rearranged configuration of a-SiO2 with free surface OH after HF adsorption at 4.1 molecules/nm², 1.45 nm² cell
functional: r²SCAN+rVV10
remark: a rebuilt layer, which a real surface needn't reach; one patch of a glass that a learned potential made
Q_Bader (mean, before modification) of surface Si that ends up bonded to 1 added F: 3.33 e
post-modification mean Bader charge of surface Si bound to 1 added F: 3.36 e
starting mean length of the surviving Si–O back bonds at surface Si to which 1 added F will be bonded: 1.639 Å
dbb(Si–O), mean over intact back bonds, after modification, surface Si bonded to 1 added F: 1.613 Å

bare monoclinic ZrO2(-111), O atom (bonded to H and C, and to Zr of the surface; donating an H bond to O) of intact adsorbed MeOH, coverage 0.75 per nm²
functional: r²SCAN on r²SCAN+rVV10 geometries
initial-state Bader charge of O (no core hole): -1.28 e
final-state Bader charge of O, including the core-hole charge: -0.77 e
adsorbate's uptake of Bader electrons in response to core ionisation (overstates the charge transfer): 0.22

C2H4 on the Si(100)-(2×1):H surface, one H on every dimer atom, coverage 0.85 per nm², reacted: C2H5 (with H from the surface, on Si)
functional: ωB97M-V//r²SCAN+rVV10
remark: not checked against measurements; other products may be lower
energy change on reactive adsorption of the gas-phase molecule (negative if exothermic): -1.64 eV

bimolecular gas-phase exchange Ga(CH3)3 + SiCl4 → Ga(CH3)2Cl + SiCl3CH3
functional: PBE0-D3(BJ)//ωB97X-D3(BJ)
remark: not checked against measurements
enthalpy change from reactants to products at 298 K: -84.0 kJ mol⁻¹

h-BN, Pd_i defect
functional: r²SCAN+rVV10 with HSE06 band edges
remark: a lower state may be missing; less sure for a partly filled d or f shell; a charge may not be stable; an unsure finite-size correction; the host's gap may be too narrow
ε(+1/+2) − Ev: 0.27 eV
Ec − ε(+1/+2): 5.24 eV

InGaZnO4 (space group P2/m), Re on Ga's site, Ga and Zn ordered in rows, charge +3, spin 1/2, about Cs symmetry, nucleus: Ga with 4 O at 1.84 to 1.93 Å, 3.29 Å from the atom with the most spin
functional: DD-PBE0 on HSE06 geometries
e²qQ/h for ⁶⁹Ga: 16.1 MHz
Voronoi atomic spin population ρ: 0.008 electrons

Gd,Ta-codoped polar orthorhombic ZrO2 (Pca2₁) with 6.25% Gd and 6.25% Ta on the cation sites, stress-free, one quasi-random Zr28Gd2Ta2O64 cell, single domain, axis 1 the long one and 3 along the polarization as counted from fluorite
functional: r²SCAN+rVV10
clamped-ion term e33^(0): 0.66 C m⁻²
internal-strain contribution to the piezoelectric constant e33: -2.42 C m⁻²
clamped-ion component C33 of the elastic tensor: 421 GPa

isolated neutral Y–Hg atom pair, lowest electronic state found, classical scattering by the repulsive part of the potential, by centre-of-mass energy
functional: scalar-relativistic Hartree-Fock
remark: not checked against measurements
momentum-transfer cross section at 100 eV: 5.48 Å²
momentum-transfer cross section at 300 eV: 3.49 Å²
momentum-transfer cross section at 1000 eV: 2.01 Å²
momentum-transfer cross section at 3000 eV: 1.11 Å²

gas-phase dissociative ionization e⁻ + GeCl3(OMe) → GeCl3 + OCH3⁺ (rearranged) + 2 e⁻
functional: PBE0-D3(BJ)//ωB97X-D3(BJ)
remark: not checked against measurements
thermochemical threshold at 0 K: 10.76 eV

SiH2(NHtBu)2 adsorbed on hydroxylated α-Al2O3(0001), with 15.3 bridging OH per nm², coverage 0.73 per nm², intact
functional: ωB97M-V//r²SCAN+rVV10
remark: not checked against measurements
ΔE_ads (negative means binding): -1.06 eV

clean (0001) surface of ruthenium, reaction HfCl4 → HfCl3* + Cl* at a full inhibitor layer of thiophene (bound by thiophene → C4H4S*; 2.5 per nm²), less one molecule per cell,, 1.57 nm² cell
functional: r²SCAN+rVV10
remark: not checked against measurements; an unconfirmed saddle
TS energy relative to separated reactants: -2.38 eV
increase in TS energy caused by the inhibitor, relative to the uninhibited surface, each at its best site: 0.44 eV

zinc blende AlSb, Ta_i defect
functional: HSE06
remark: a lower state may be missing; this method missed its lab check on levels
zero-phonon transition energy for hole capture by the q = 0 defect: 1.04 eV
dFC (hole capture, initial charge state 0): 0.14 eV
⟨ħω⟩ (h⁺ capture, initial q = 0): 32 meV
lower limit of the Huang-Rhys parameter for hole capture at q = 0: 4.3
classical hole capture barrier (q = 0): 1.48 eV
emission peak energy for radiative hole capture in charge state 0: 0.90 eV

primitive tetragonal YRh4B4, r2SCAN structure
functional: r²SCAN + spin-orbit coupling
ballistic conductance per unit area across the (001) plane: 0.411 ×10¹⁵ S/m²
ballistic conductance per unit area across the (100) plane: 0.549 ×10¹⁵ S/m²
ballistic conductance per unit area across the (110) plane: 0.519 ×10¹⁵ S/m²
ballistic conductance per unit area across the (101) plane: 0.545 ×10¹⁵ S/m²
ballistic conductance per unit area across the (111) plane: 0.534 ×10¹⁵ S/m²

amorphous Al2O3 sandwiched between TiN(001) electrodes with 5.2 additional O atoms/nm², O atom (bonded to 3 Al at 1.91 to 2.00 Å and 1 Ti at 2.04 Å; 2.0 Å into the amorphous Al2O3 from the electrode's outer plane) in a stack
functional: LAK ΔSCF on r²SCAN geometries
remark: atoms' shifts narrowly missed their lab check; one small model of the interface; the stack has a lower, rebuilt form; the shift's zero is unsure by a few tenths of an eV
O 1s peak shift toward higher binding energy from the average position in a-Al2O3 at 3 to 5.5 Å from the metal surface: 0.02 eV

NiSi(010) (clean surface, Pnma indexing, b = shortest axis), surface Si atom (bonded to 4 Ni and Si, and to Cl of the adsorbate; 0.1 Å above the adsorbate-free surface's top heavy atom) beside reacted ClF3 (split into Cl (on Si) and 3 × F (on Si)), coverage 0.89 per nm²
functional: PBEsol ΔSCF on r²SCAN+rVV10 geometries
remark: its lab check passed, but had no case like this; the thin slab distorts; the surface is metastable, as it has a lower form; other products may be lower
Si 2p3/2 core-level binding energy relative to EF (calibrated against one experimental peak): 99.91 eV
Si 2p3/2 core-level shift with respect to the substrate line: 0.15 eV

In-Ga-Zn oxide (amorphous, 1:1:2 metal atomic ratio), O atom (bonded to 2 In and 2 Zn; 3.17 Å from the defect) at an O vacancy (charge 0; the missing O was bonded to 2 In and 2 Zn; nearest metals Zn at 1.7 Å, In at 1.7 Å, In at 2.3 Å, Zn at 3.0 Å and Ga at 3.5 Å)
functional: r2SCAN
remark: not checked against measurements; a learned potential made the glass; the structure isn't a minimum in HSE06; with the core hole its sign may differ
O 1s binding energy shift in the initial-state approximation, relative to the O mean in the pristine film: 0.08 eV
O 1s binding energy shift without final-state effects, relative to the same atom in the absence of the defect: 0.01 eV

nitrogen incorporated in place of oxygen in an amorphous In-Zn-O network (In-to-Zn ratio of 5 to 1), at an O site originally bonded to Zn at 1.86 Å, Zn at 1.98 Å, In at 2.04 Å
functional: DD-PBE0
remark: a learned potential made the glass; not checked against measurements, and a related check on crystals missed; one site in one model
energy of reaction of ½N2 with the oxygen vacancy of charge 0 to give a filled site of charge -1 (Fermi level at the bottom of the conduction band, negative if energetically favourable): 2.47 eV
energy of reaction of ½N2 with the oxygen vacancy of charge +2 to give a filled site of charge -1 (Fermi level at the bottom of the conduction band, negative if energetically favourable): 1.28 eV

oxygen vacancy in amorphous In–Ga–Zn–O (In:Ga:Zn = 2:3:1), mean over sites
functional: DD-PBE0 + transition-state theory with r²SCAN prefactors
remark: a learned potential made the glass; not checked against measurements
log10 vacancy hopping rate [s⁻¹], lowest-Ea jump, charge +2, 100 °C: 4.1
log10 vacancy hopping rate [s⁻¹], lowest-Ea jump, charge +2, 250 °C: 6.6
log10 vacancy hopping rate [s⁻¹], lowest-Ea jump, charge +2, 400 °C: 8.0

cubic BAs, H_As defect
functional: DD-RSH-CAM
highest stable charge q: 1 e
lowest stable defect charge state: -1 e

Al3Li (space group Pm-3m), stoichiometric crystal
functional: r²SCAN + transition-state theory with r²SCAN vibrations
remark: this method missed its lab check on diffusion in compounds; a lower path may exist
activation energy for net-transport (not tracer) diffusion of Li at 300 °C: 1.93 eV
log10 of the mass-transport (non-tracer) diffusion coefficient of Li in cm²/s at 100 °C: -26.1
log10 of the mass-transport (non-tracer) diffusion coefficient of Li in cm²/s at 300 °C: -17.1
log10 of the mass-transport (non-tracer) diffusion coefficient of Li in cm²/s at 400 °C: -14.5
pre-exponential factor of the net-transport (not tracer) diffusion coefficient of Li: 0.8 cm²/s
activation volume for net-transport (non-tracer) diffusion of Li: 1.02 atomic volumes

amorphous ternary oxide containing indium and zinc in a mole ratio of 1 to 1, O atom (bonded to 1 In and 3 Zn at 1.97 to 2.21 Å), defect-free, quenched sample 3
functional: LAK on r²SCAN geometries
remark: such values missed their lab check; a learned potential made the glass
¹⁷O QCC (C_Q): -1.58 MHz

In-Ga-Zn oxide (amorphous, 4:1:1 metal atomic ratio), In atom (bonded to 6 O at 2.07 to 2.33 Å), defect-free, quenched sample 3
functional: LAK on r²SCAN geometries
remark: such values missed their lab check, which had only other elements; a learned potential made the glass
¹¹⁵In NMR quadrupolar coupling parameter C_Q: 202 MHz

the gas-phase dissociative electron attachment e⁻ + BCl2(NMe2) → BCl2⁻ + NMe2
functional: CCSD(T)//ωB97X-D3(BJ)
remark: not checked against measurements
thermochemical threshold at 0 K: 3.97 eV

reactant complex of the gas-phase ligand exchange CuCl + Al(N(CH3)2)3 → Cu(N(CH3)2) + Al(N(CH3)2)2Cl, singlet
functional: ωB97M-V//ωB97X-D3(BJ)
remark: not checked against measurements
ΔH_298 with respect to the isolated reactants: -161.3 kJ mol⁻¹

decomposition of surface-bound SiBr3N(CH3)2 to surface-bound N(CH3)2 and SiBr3 on silicon-terminated tetragonal WSi2(112)
functional: r²SCAN+rVV10//rev-vdW-DF2
remark: not checked against measurements
ΔE_rxn (species adsorbed separately): -1.08 eV

W (space group Im-3m), substitutional V on the W site at the maximum of the generalized stacking fault energy (GSFE) curve for 1/2[1-11] slip on the (110) plane
functional: PBEsol on r²SCAN geometries
remark: not checked against measurements
ΔE_seg (site adjacent to the fault plane, nearest position, negative = segregation favored): 0.068 eV
segregation energy at the lowest-energy site near the fault (negative = bound): 0.024 eV

heavily doped Si (Fd-3m) with C substituting for 1.56% of the host atoms (7.7×10²⁰ cm⁻³), periodic array of neutral dopants, at the undoped r2SCAN lattice, site symmetry -43m
functional: r2SCAN
remark: not checked against measurements
mean bond distance between the carbon atom and its first neighbours: 2.029 Å
magnitude of the C off-centring from the lattice site: 0.00 Å
average first-nearest-neighbor (1NN) distance at the host site prior to substitution: 2.357 Å

gas-phase reaction CoCl2(NMe3) → CoCl2 + NMe3
functional: PBE0-D3(BJ)
d(Co-N) to the leaving ligand in the reactant: 2.076 Å
Σ(Wiberg-Mayer bond orders) to the leaving ligand: 0.29
relaxed stretching force constant of the bond being broken: 115 N/m
atoms-in-molecules (AIM) charge on the leaving ligand in the reactant: 0.15 e
electronic dissociation energy to frozen fragments: 158 kJ mol⁻¹

the gas-phase reaction BiCl2(NMe2) → BiCl2 + NMe2
functional: ωB97M-V//PBE0-D3(BJ)
remark: not checked against measurements
BDE_298: 181.6 kJ mol⁻¹
Gibbs energy change on reaction at 298 K and 1 bar: 128 kJ mol⁻¹
Gibbs energy change on reaction at 500 K and 1 bar: 91 kJ mol⁻¹
Gibbs energy change on reaction at 700 K and 1 bar: 55 kJ mol⁻¹

gas-phase dissociative electron attachment e⁻ + GeEtCl3 → GeEtCl2⁻ + Cl
functional: B2GP-PLYP-D3(BJ)//ωB97X-D3(BJ)
remark: not checked against measurements
thermochemical threshold at 0 K: 1.20 eV

isolated neutral Mo–Hg atom pair, lowest electronic state found, relative to the separate atoms
functional: scalar-relativistic r²SCAN
remark: not checked against measurements
interatomic potential at 1.5 Å: 35.41 eV
interatomic potential at 1.6 Å: 24.30 eV
interatomic potential at 1.8 Å: 11.34 eV
interatomic potential at 2 Å: 4.881 eV
interatomic potential at 2.2 Å: 1.850 eV
interatomic potential at 2.4 Å: 0.477 eV

amorphous ternary oxide containing gallium and zinc in a mole ratio of 1 to 2, Zn atom (bonded to 4 O; 2.83 Å from the defect) at interstitial H (charge -1; as H on metal; nearest metals Ga at 1.6 Å, Zn at 1.8 Å, Zn at 2.8 Å, Ga at 2.9 Å and Ga at 2.9 Å)
functional: r2SCAN
remark: not checked against measurements; a learned potential made the glass; usually not the lowest form at this charge; without the cell's charged background, about 0.2 eV higher per unit of positive charge; with the core hole its sign may differ
Zn 1s binding energy shift in the initial-state approximation, relative to the Zn mean in the pristine film: 0.04 eV
Zn 1s binding energy shift without final-state effects, relative to the same atom in the absence of the defect: -0.20 eV